First-principles data

With rev-vdW-DF2, we obtain for Ir(CH3C(O)CC(CH3)O)(acac)2 adsorbed on Ir(111) (acac: acetylacetonate) a shortest Ir(adsorbate)–Ir(surface) bond length of 2.58 Å, a shortest O–Ir bond length between adsorbate and surface of 2.10 Å, a shortest C–Ir bond length between adsorbate and surface of 2.05 Å, a maximum C-C bond length within the adsorbate of 1.55 Å, a d_max(C-O) within the adsorbate of 1.43 Å and a d_max(Ir-O) within the adsorbate of 2.08 Å.